Simulation summary

Crystal, Symmetry, System, Functional, Remark, Result
BaSn2O3, C2/c, -, GGA-PBEsol, -, vt (polycrystal) 1.778 km/s; Debye characteristic temperature from elastic data 217.2 K
Si2TeS3, Cm, -, r2SCAN+D4, doubtful, hole effective mass (harmonic mean over directions) 1.900 m_e
RuRh2Al3, P4/mmm, -, GGA-PBEsol, -, elastic stiffness c33 379.5 GPa; elastic stiffness c44 121.0 GPa; isotropic Poisson ratio (VRH) 0.260; isotropic aggregate VP 6.804 km/s; vt (polycrystal) 3.877 km/s; Debye characteristic temperature from elastic data 543.9 K
Rb2In2As2O, C2/m, -, HSE, -, calculated VBM–CBM gap 1.48 eV
Cd6S5Se, P-3m1, -, r²SCAN, -, E_f -0.73 eV/atom
Ta3Ru2In3, P-62m, -, GGA-PBEsol, -, bulk elastic modulus 179 GPa
ZrAu4Zn3, P4/mmm, -, PET-OMAD-S (machine-learned potential), -, atomic volume 16.5 Å3/atom
Cs2TaSI5, I4mm, -, r2SCAN+rVV10+SOC, -, atomic volume 40.3 Å3/atom
A15 Zr3Sn, -, -, r²SCAN, -, average DOS within approximately ±0.2 eV of the Fermi level 1.314 states/eV per atom
Cs2LiTlCl6, Fm-3m, -, DD-RSH-CAM, -, calculated direct band gap 4.416 eV
NbRh2, Cmcm, on the lattice of WRh2, HSE, -, calculated VBM–CBM gap 0.00 eV
Ca2CdZn2Te5, I-4m2, -, r2SCAN+D4, -, atomic volume 35.1 Å3/atom
In4Sb3P, P-43m, -, PET-OMAD-S (machine-learned potential), -, "orientation-averaged phonon thermal conductivity at room temperature 7.818 W m⁻¹ K⁻¹; isotopically pure lattice thermal conductivity κ_pure at room temperature, averaged over x, y and z 7.840 W m⁻¹ K⁻¹"
Sn2ZrS3Te3, P3m1, -, r2SCAN+rVV10, without LO-TO splitting, highest-frequency Γ mode without LO–TO splitting 313 cm-1
Ca2MgO3, P-3m1, -, r2SCAN+D4, -, electron band mass 0.68 m_e
Sn2PbC, I-42d, -, GGA-PBEsol, -, average DOS within approximately ±0.4 eV of the Fermi level 0.244 states/eV per atom; Voigt–Reuss–Hill shear modulus 27.85 GPa; E_Hill 72.87 GPa; elastic stiffness c11 96.38 GPa; elastic stiffness c12 41.89 GPa; elastic stiffness c13 54.73 GPa
LaPdGa6, P4/mmm, -, optPBE-vdW, -, atomic volume 19.8 Å3/atom
Sn2SiS2Se4, P3m1, -, r2SCAN+rVV10, -, atomic volume 23.6 Å3/atom
dihafnium nitride (Hf2N), Pnnm, -, GGA-PBEsol, -, dimensionless electron–phonon coupling λel-ph 0.391; 300 K electron mean free path 5.865 nm
Ag2O3, Fdd2, -3% biaxial strain in the (100) plane, PBEsol+D3, -, calculated direct band gap 0.838 eV
HfRu2In, Fm-3m, -, rSCAN, -, average DOS within approximately ±0.2 eV of the Fermi level 0.972 states/eV per atom; ⟨vF⟩ 3.062 10⁵ m/s
NaInGa2S4, I4/m, -, GGA-PBEsol, -, atomic volume 23.1 Å3/atom
CsRbSn2O3, C2, -, MACE-MPA-0 (machine-learned potential), -, min. optical phonon freq. at Γ (imag. as negative) 41.60 cm-1
CdCo2P2, I4/mmm, -, GGA-PBEsol, without LO-TO splitting, highest-frequency Γ mode without LO–TO splitting 480 cm-1
Al5N2P3, Imm2, -, PET-OMat-S (machine-learned potential), -, min. optical phonon freq. at Γ (imag. as negative) 116.5 cm-1
Ta2AlC MAX phase, P63/mmc, "+2.4% biaxial strain in the (10-10) plane, other dimensions held", r²SCAN, -, min. optical phonon freq. at Γ (imag. as negative) 58.86 cm-1
ScGa2Zr3N6, C2/m, -, GGA-PBEsol, -, average DOS within approximately ±0.4 eV of the Fermi level 0.261 states/eV per atom; Voigt–Reuss–Hill shear modulus 123.5 GPa; E_Hill 311.6 GPa; ω_max(Γ) of the simulation cell 595.6 cm-1; mixing energy relative to ScZrN2 and GaZrN2 in the P4/mmm structure 20.71 meV/atom; isotropic Poisson ratio (VRH) 0.262
GeSi3O8, P2/m, -, PET-OMAD-S (machine-learned potential), without LO-TO splitting, highest-frequency Γ mode without LO–TO splitting 937 cm-1
Y6NbS12, R-3, -, GGA-PBEsol, -, atomic volume 22.6 Å3/atom
Ra2ScBiO6, Fm-3m, -, LDA, -, atomic volume 14.8 Å3/atom
ScGaAl2N4, R3m, +2.25% biaxial strain in the (0001) plane, DD-r2SCANH, -, calculated VBM–CBM gap 4.16 eV
Pt3Rh, Pm-3m, at 4 GPa, MS0, -, average DOS within approximately ±0.2 eV of the Fermi level 1.608 states/eV per atom; ⟨vF⟩ 3.452 10⁵ m/s